First-principles data

When HfTa2VC3 (R3m) is calculated with SevenNet-0 (machine-learned potential), the elastic constant C44 is 88.43 GPa, the Poisson's ratio (Hill average) is 0.333, the longitudinal speed of sound in a polycrystal is 5.400 km/s, the transverse speed of sound in a polycrystal is 2.704 km/s and the elastic Debye temperature is 388.9 K. We ran PET-OMat-S (machine-learned potential) on AuZnGa (P-62m) and found that its elastic constant C44 is 2.83 GPa, its Poisson's ratio (Hill average) is 0.457, its longitudinal speed of sound in a polycrystal is 2.650 km/s, its transverse speed of sound in a polycrystal is 0.744 km/s and its elastic Debye temperature is 97.61 K. We ran PET-OMAD-S (machine-learned potential) on Ga5PAs4 (I-4) and found that its elastic constant C44 is 50.70 GPa, its Poisson's ratio (Hill average) is 0.258, its Vickers hardness (empirical estimate) is 5.781 GPa, its longitudinal speed of sound in a polycrystal is 4.800 km/s, its transverse speed of sound in a polycrystal is 2.742 km/s and its elastic Debye temperature is 323.0 K. We ran EAM (force field) on Ti5Ni3 (P4/mmm) and found that its elastic constant C44 is 83.07 GPa, its Poisson's ratio (Hill average) is 0.355, its longitudinal speed of sound in a polycrystal is 5.449 km/s, its transverse speed of sound in a polycrystal is 2.584 km/s and its elastic Debye temperature is 350.6 K. When B5N4Sb (I-4) is calculated with PET-OMAD-S (machine-learned potential), the elastic constant C44 is 269.7 GPa, the Poisson's ratio (Hill average) is 0.128, the Vickers hardness (empirical estimate) is 32.61 GPa, the longitudinal speed of sound in a polycrystal is 10.16 km/s, the transverse speed of sound in a polycrystal is 6.640 km/s and the elastic Debye temperature is 1090 K. We ran DFT (PBEsol) on Ba2SbZnN (P4/mmm) and found that its elastic constant C44 is 25.40 GPa, its Poisson's ratio (Hill average) is 0.254, its longitudinal speed of sound in a polycrystal is 3.736 km/s, its transverse speed of sound in a polycrystal is 2.145 km/s and its elastic Debye temperature is 235.3 K. We ran SevenNet-l3i5 (machine-learned potential) on Ca3ZnSn2 (P4/mmm) and found that its elastic constant C44 is 14.62 GPa, its Poisson's ratio (Hill average) is 0.388, its longitudinal speed of sound in a polycrystal is 3.403 km/s, its transverse speed of sound in a polycrystal is 1.458 km/s and its elastic Debye temperature is 162.7 K. When RbMgP (P4/nmm) is calculated with PET-MAD-S 1.6 (machine-learned potential), the elastic constant C44 is 15.54 GPa, the Poisson's ratio (Hill average) is 0.205, the longitudinal speed of sound in a polycrystal is 4.436 km/s, the transverse speed of sound in a polycrystal is 2.702 km/s and the elastic Debye temperature is 297.1 K. When ZrTi2B6 (R-3m) is calculated with HSE06 hybrid DFT, the elastic constant C44 is 269.9 GPa, the Poisson's ratio (Hill average) is 0.122, the longitudinal speed of sound in a polycrystal is 10.94 km/s, the transverse speed of sound in a polycrystal is 7.179 km/s and the elastic Debye temperature is 1124 K. When Ta2Ir (I4/mcm) is calculated with PET-OMat-S (machine-learned potential), the elastic constant C44 is 65.21 GPa, the Poisson's ratio (Hill average) is 0.363, the longitudinal speed of sound in a polycrystal is 4.344 km/s, the transverse speed of sound in a polycrystal is 2.012 km/s and the elastic Debye temperature is 259.1 K. We ran PET-OMAD-S+D3(BJ) (machine-learned potential) on MgHgZn2Se4 (P-4m2) and found that its elastic constant C44 is 26.00 GPa, its Poisson's ratio (Hill average) is 0.357, its longitudinal speed of sound in a polycrystal is 3.812 km/s, its transverse speed of sound in a polycrystal is 1.796 km/s and its elastic Debye temperature is 208.6 K. When K4SSe (R-3m) is calculated with PET-OMAD-S (machine-learned potential), the elastic constant C44 is 10.54 GPa, the Poisson's ratio (Hill average) is 0.272, the longitudinal speed of sound in a polycrystal is 3.807 km/s, the transverse speed of sound in a polycrystal is 2.130 km/s and the elastic Debye temperature is 216.2 K. When Bi4P2S3 (P-3m1) is calculated with PET-MAD-S 1.6+D3(BJ) (machine-learned potential), the elastic constant C44 is 27.07 GPa and the Poisson's ratio (Hill average) is 0.264. When CdInPTe (R3m) is calculated with DFT (PBEsol), the elastic constant C44 is 16.97 GPa, the Poisson's ratio (Hill average) is 0.324, the longitudinal speed of sound in a polycrystal is 3.803 km/s, the transverse speed of sound in a polycrystal is 1.942 km/s and the elastic Debye temperature is 209.9 K. We ran DFT (PBEsol) on Ge4SSe3 (R-3m) and found that its elastic constant C44 is 72.12 GPa, its Poisson's ratio (Hill average) is 0.201, its longitudinal speed of sound in a polycrystal is 4.919 km/s, its transverse speed of sound in a polycrystal is 3.008 km/s and its elastic Debye temperature is 359.2 K. We ran PET-OMat-S+D3(BJ) (machine-learned potential) on RbHCl2 (I4/mcm) and found that its elastic constant C44 is 5.96 GPa, its highest zone-centre vibration of the computed cell is 919.1 cm⁻¹, its Poisson's ratio (Hill average) is 0.287, its longitudinal speed of sound in a polycrystal is 3.109 km/s, its transverse speed of sound in a polycrystal is 1.699 km/s and its elastic Debye temperature is 190.2 K.